transition-state theory on r2SCAN+rVV10 (no better than guessing on published processes) predicts that the initial uptake of trimethylaluminium with no inhibitor on pair of bare Cu(111) and, as its reference, amorphous SiO<sub>2</sub> with 4.1 OH/nm² (precursor partial pressure 10 Pa) (remark: this method missed its lab check on sticking probabilities; first steps on ideal surfaces, not a film's selectivity; one patch of a glass that a learned potential made; the limits are for a further step that takes 1 s or no time; the slab has a lower form; this approach missed its lab check on selectivity; uptake on Cu(111) may be too high) has a lower estimate of log10 of the relative uptake rate, Cu(111) vs. SiO<sub>2</sub>, at T = 150 °C of -2.6, a lower estimate of log10 of the relative uptake rate, Cu(111) vs. SiO<sub>2</sub>, at T = 250 °C of -3.0, a lower estimate of log10 of the relative uptake rate, Cu(111) vs. SiO<sub>2</sub>, at T = 350 °C of -3.2, an upper limit of log10 of the uptake rate on Cu(111) over that on SiO<sub>2</sub> at 150 °C of 0.0, an upper limit of log10 of the uptake rate on Cu(111) over that on SiO<sub>2</sub> at 250 °C of 0.0 and an upper limit of log10 of the uptake rate on Cu(111) over that on SiO<sub>2</sub> at 350 °C of 0.0.